First-principles data

formula; symmetry; system; method; result
B1 CaSe; -; +3% strain applied along the [001] axis; GGA-PBE; "strain energy 6.495 meV per atom; stress along the uniaxial loading direction (positive for tension) 2.492 GPa"
TaWGe; P3m1; -; GGA-PBEsol; formation energy per atom 0.26 eV per atom